Computed values

We ran HSE06 on r²SCAN geometries on an H atom (of a hydroxyl; nearest O at 0.980 and 1.81 Å; its O has In at 2.12 Å (which has 6 O), In at 2.14 Å (6 O)) at interstitial H (charge +1; as a hydroxyl; nearest metals Ga at 2.5 Å, Ga at 2.5 Å, In at 2.7 Å, In at 2.7 Å and In at 3.0 Å) in amorphous InGaZnO4 (cooled at 3 K/ps) (remark: such values missed their lab check, which had only other elements; a learned potential made the glass) and found that its quadrupole coupling C_Q of ²H is 0.244 MHz and its field-gradient asymmetry η is 0.05.